DFT results

CdZnGe2P4 [I-4, #82]
functional: r2SCAN meta-GGA
formation enthalpy: -0.22 eV per atom

Sc4Ge2O [I4/mmm, #139]
functional: r2SCAN meta-GGA
formation enthalpy: -1.52 eV per atom